oxygen interstitial (O_i) in a-InGaZnO₄ quenched at a rate of 270 K/ps, at a site where it rests at charge 0 as a peroxide ion, with O bonded to In at 2.17 Å, In at 2.23 Å, In at 2.24 Å, and O bonded to Ga at 1.90 Å, In at 2.25 Å, Fermi level at the conduction band minimum, against ½O2 by HISS (remark: a learned potential made the glass; not checked against measurements, and a related check on crystals missed; one site in one model) -> E_form, charge state 0 0.77 eV, E_form, charge state -2 -2.14 eV
a-SiO₂ (4.1 OH/nm²), reaction O-H* + BuCN → O-(BuCN·H)* (BuCN = pentanenitrile), 10 Pa gas pressure, 1.45 nm² cell by transition-state theory on optB88-vdW//r²SCAN+rVV10 (remark: r2SCAN+rVV10 missed its lab check on sticking probabilities; a lower path may exist; one patch of a glass that a learned potential made; the product can fall back, so it assumes a further step that takes 1 s; the slab has a lower form) -> log₁₀ of the net reaction rate per surface site (s⁻¹) at 150 °C, side reactions ignored -12.8, log₁₀ of the net reaction rate per surface site (s⁻¹) at 250 °C, side reactions ignored -11.4, log₁₀ of the net reaction rate per surface site (s⁻¹) at 350 °C, side reactions ignored -11.8, log₁₀ of the net reaction rate per surface site (s⁻¹) at 450 °C, side reactions ignored -12.2